DFT results

- monoclinic ZrO2 (space group P2_1/c), complex formed by lanthanum at the zirconium position and an oxygen vacancy defect (La(Zr)–Vac(O)), charge -2, spin 1/2, on the O site with 3 Zr at a mean 2.09 Å, about C1 symmetry, nucleus: Zr with 7 O at 2.11 to 2.26 Å, 3.27 Å from the atom with the most spin: HSE06 (remark: not checked against measurements) ⁹¹Zr quadrupole coupling constant CQ -16.4 MHz, nuclear quadrupole coupling asymmetry η 0.24
- HfZrO4 (space group Pc), Rh on Hf's site, polar orthorhombic phase, Hf and Zr in alternate (001) planes, charge -2, spin 1/2, about C1 symmetry, nucleus: Zr with 7 O at 1.96 to 2.29 Å, 3.49 Å from the atom with the most spin: PBEsol on HSE06 geometries (remark: not checked against measurements) ⁹¹Zr quadrupole coupling constant CQ -41.9 MHz